DFT results

Compound; Space group; Functional; Remark; Electron effective mass [electron masses]
monoclinic CuAg2C3N3Se2S; Cm; BLYP+U+D3(BJ); -; 0.52
rhombohedral RbScC2O6; R-3; r²SCAN+D3(BJ); -; 1.10
KLi2As; R3m; MS0; -; 0.25
Ag2In2Te3Se; C2; OFR2; doubtful: the gap is so narrow that the bands may be inverted; 0.04
tetragonal ordered Cd0.25Hg0.25Zn0.5Te; I-4; LDA; -; 0.05
CaBi2S4; C2/m; PBEsol; -; 0.29
trigonal ordered Zn0.5Cd0.5HOCl; P3m1; LDA; -; 0.31
orthorhombic InAl2P2Sb; Imm2; PBEsol; doubtful: the gap is so narrow that the bands may be inverted; 0.33